Q: What does HSE06 ΔSCF on r2SCAN+rVV10 geometries give for a Hf atom (in C6H16HfN2; bonded to 2 N, and to 3 O of the surface) of the adsorbed product of the step O-H* + O-Hf(NEtMe)3* → (O)2Hf(NEtMe)2* + HNEtMe (earlier: Hf(NEtMe)4 binds at O-H and loses NEtMe as HNEtMe) on surface-hydroxylated m-HfO2(001) (7.6 OH_br/nm²) (coverage 0.95 per nm²) (remark: its lab check passed, but had no case like this; its calibration, in a metal, may not carry over; the product may have lower forms; less sure for a transition metal in a compound)?
A: The Hf 4f7/2 XPS peak position on a binding-energy scale zeroed at the adsorbate-free surface's vacuum level and calibrated with one measured line is 20.85 eV.